Simulation summary

H interstitial near the amorphous HfO$_{2}$/amorphous InGaZn$_{4}$O$_{7}$ interface (3.9 Å into the amorphous InGaZn4O7 from interface 2, bonded to 1 O at charge +1, bonded to 2 Zn at charge -1) was studied in TASK (remark: one site in one model; one charge is only metastable; the glass itself may hold the carrier; the same calculation in HSE06 missed its lab check), where its thermodynamic transition level ε(+1/-1) relative to the valence band maximum of amorphous InGaZn$_{4}$O$_{7}$ equals 2.73 eV.
Within r2SCAN+rVV10, the reaction O-H* + hexyne → O-(hexyne·H)* (hexyne = 3-hexyne) on amorphous Ta$_{2}$O$_{5}$ surface with an OH density of 4.7 nm⁻² (1.27 nm² cell) (remark: this method missed its lab check on barriers; a lower path may exist; one patch of a glass that a learned potential made; the saddle may be that of another motion; the slab has a lower form) is found to have an E$_{TS}$ − E$_{IS}$, with the adsorbed state as initial state (IS) of 1.48 eV and an apparent barrier (transition state vs. separated reactants) of 0.49 eV.
Within LAK ΔSCF on r2SCAN geometries, an O atom (of a hydroxyl; neighbours Ga at 1.90 Å (which has 4 O), Ga at 1.97 Å (5 O); H at 0.971 Å; 0.97 Å from the defect) at interstitial H (charge +1; as a hydroxyl; nearest metals Ga at 2.4 Å, Ga at 2.4 Å, Zn at 2.4 Å, Ga at 2.7 Å and Zn at 2.8 Å) in amorphous In-Ga-Zn oxide (In:Ga:Zn = 1:2:1) (remark: a learned potential made the glass; without the cell's charged background, about 0.2 eV higher per unit of positive charge) is found to have an O 1s core-level shift (CLS) from the mean O binding energy in the pristine film of 2.12 eV.
Within PBE0-D3(BJ), gaseous IrCp(CO)(SMe2) is found to have a permanent electric dipole moment of 2.87 D, an energy of the highest occupied molecular orbital of -5.08 eV, a theoretical frontier orbital energy gap of 4.74 eV, an E$_{ZPVE}$ of 448.8 kJ/mol, a S° at T = 298 K of 467 J/(mol K) and a strongest IR band position (harmonic) of 2026 1/cm.
The point defect Gd$_\text{Si}$ in ZrSiO$_{4}$ [#141] was studied in DFT (r2SCAN), where its d$_{NN}$(Gd–O) at q = +3 equals 2.04 Å, its displacement of Gd from the lattice site in charge state +3 equals 1.56 Å, its d$_{NN}$(Gd–O) at q = +2 equals 2.06 Å, its displacement of Gd from the lattice site in charge state +2 equals 1.37 Å, its d$_{NN}$(Gd–O) at q = 0 equals 2.05 Å and its displacement of Gd from the lattice site in charge state 0 equals 0.64 Å.
the surface reaction CH$_{2}$* + O* ⟶ CH* + OH* on the Mo(321) slab was studied in harmonic transition-state theory on r2SCAN+rVV10//rev-vdW-DF2 (remark: the same calculation in rev-vdW-DF2 missed its lab check on barriers), where its log₁₀(k$_{1}$/s⁻¹), forward step, per site with θ = 1 for each adsorbed reactant, T = 200 °C equals 2.4, its log₁₀(k$_{1}$/s⁻¹), forward step, per site with θ = 1 for each adsorbed reactant, T = 300 °C equals 4.2, its log₁₀(k$_{1}$/s⁻¹), forward step, per site with θ = 1 for each adsorbed reactant, T = 400 °C equals 5.4 and its log10(k$_{rev}$/s⁻¹) at 300 °C, per site at unit coverages equals 5.5.
As measured, AlN (wurtzite, P63mc) has a defect level above the valence band of 740 meV (film, for Zn, acceptor, photoluminescence). The point defect Zn$_\text{Al}$ in AlN was studied in hybrid DFT (HSE06) (remark: a lower state may be missing; the host's gap may be too narrow; not checked against measurements), where its (1+/0) donor level above the valence band equals 0.16 eV, its (1+/0) donor level below the conduction band equals 5.44 eV, its (0/1-) acceptor level above the valence band equals 0.90 eV and its (0/1-) acceptor level below the conduction band equals 4.69 eV.
An unsupported (0001) film with a thickness of 0.72 nm, made of TaN [#187] (5 atomic layers, both faces Ta-terminated, 300 K, current along [11-20]) was studied in RPBE on rescaled r2SCAN geometries (remark: not checked against measurements; functionals differ widely on its moments), where its ballistic electrical conductance per unit width with a rigid -0.2 eV shift of the Fermi level equals 10.6 G₀/nm, its ballistic electrical conductance per unit width with a rigid -0.1 eV shift of the Fermi level equals 9.50 G₀/nm, its ballistic electrical conductance per unit width with a rigid +0.1 eV shift of the Fermi level equals 6.86 G₀/nm and its ballistic electrical conductance per unit width with a rigid +0.2 eV shift of the Fermi level equals 5.51 G₀/nm.